First-principles data

| Compound | Theory | Remark | 0 K thermochemical threshold energy [eV] |
|---|---|---|---|
| the gas-phase dissociative electron attachment e⁻ + InCl(OiPr) → InCl + OiPr⁻ | CCSD(T)//ωB97X-D3(BJ) | not checked against measurements | -0.65 |
| the gas-phase ion-pair formation e⁻ + FeCpMe(CO) → FeCp(CO)⁺ + CH3⁻ + e⁻ | r2SCAN-D4//ωB97X-D3(BJ) | not checked against measurements; a ground state's spin is unsure | 9.41 |